Calculated properties

Task: estimate the PBEsol ΔSCF on r2SCAN+rVV10 geometries result for an O atom (bonded to 2 H, and to Hf of the surface; donating an H bond to O) of intact adsorbed H2O on (-111) face of monoclinic-phase HfO2 hydroxylated to 2.3 terminal and 2.3 bridging OH nm⁻² with 2.3 coadsorbed H2O nm⁻² (coverage 0.76 × 10¹⁴ cm⁻²) (remark: its lab check passed, but had no case like this).
Answer: O 1s binding energy (referenced to the vacuum level of the adsorbate-free surface, calibrated to one measured line) 538.03 eV and O 1s binding energy shift relative to the substrate peak 3.14 eV